Calculated properties

When Ga₂Al₂NP₃ in P3m1 is calculated with r2SCAN (remark: doubtful: it includes the strain energy of another functional's geometry), the formation enthalpy is -0.55 eV/atom. We ran DD-r2SCANH on neutral Oᵢ in CsF₂ in I4/mmm (30-atom cell) and found that its calculated widest band gap in the vicinity of the Fermi level is 4.377 eV and its calculated energy gap between occupied and unoccupied states is 4.377 eV. When a (010) thin film of CsRbTlBi (about 9 Å thick (on the ordered crystal's own axes), with Na for the outermost Rb) is calculated with r2SCAN, the calculated band gap is 0.32 eV. We ran PBEsol on Co_Ni (next to 11 Ni and 1 Ta) in TaNi₈ in I4/mmm (1 in 24) and found that its electronic density of states near the Fermi level (within about 0.4 eV) is 1.215 states/eV per atom, its near-EF spin polarization is -23.79 %, its M_tot per cell is 5.192 Bohr magnetons and its largest single-site spin moment (m_max) is 1.403 Bohr magnetons. We ran HSE06 on CsLi₃Ta₃NbS₁₂ in R3̄ and found that its mass density is 4.951 g/cm^3, its average distance from each atom to its closest neighbor is 2.486 Å, its lattice constant a is 13.06 Å, its unit-cell parameter c is 7.998 Å, its average distance between Ta and its 6 nearest neighbours is 2.434 Å and its average distance between Nb and its 6 nearest neighbours is 2.439 Å. When the (110) face of NbNi in P4/mmm (3.8 Å film) is calculated with PBEsol, the work function φ is 4.05 eV. We ran r2SCAN+SOC on Ru₄Zn₂SnGe in P4/mmm and found that its electronic density of states near the Fermi level (within about 0.4 eV) is 0.866 states/eV per atom. When a two-dimensional (2D) nanosheet of WReS₄ in P1̄ (1 layer) is calculated with HSE06+D3(BJ) (remark: doubtful: it includes the strain energy of another functional's geometry), the formation enthalpy is -0.61 eV/atom. When Pb₄CdS₂Te₃ in Cm is calculated with PET-OMat-S (machine-learned potential), the atomic volume is 31.4 A^3/atom. When NaLiZnSe₂ in C2/m is calculated with HSE06, the atomic volume is 22.5 A^3/atom. We ran r2SCAN+D3(BJ)-ATM on the (112̄0) face of V₂CGe MAX phase (7.4 Å film) and found that its work function φ is 4.17 eV. We ran PBEsol on Cd substituting for Tl in RbTlIn2I4 in P2/m (1 in 4) and found that its substitution energy E_sub is 1.30 eV.